DFT results

cubic indium(I) bromide (space group Pm-3m) | LDA | mean electron mass 0.09 m_e
monoclinic ordered Al0.5Ga0.5VO4 (space group Cm) | r²SCAN (remark: doubtful) | mean electron mass 2.17 m_e
rhombohedral Se (space group R-3), at 4.5 GPa | LDA (remark: doubtful) | mean electron mass 0.29 m_e
tetragonal BaSr2Bi2O6 (space group I4/mmm) | LDA | mean electron mass 0.58 m_e